DFT results

InSbSe (Pnma) / r2SCAN+rVV10 / volume: 30 Å³ per atom
GeS₂Sc₃ (P-3m1, trigonal) / r2SCAN meta-GGA / volume: 19 Å³ per atom
SrTe₈Zr₄ (C2/m, monoclinic) / r2SCAN+rVV10 / volume: 34 Å³ per atom
CrGeO4 (Cmmm) / r2SCAN meta-GGA / volume: 9 Å³ per atom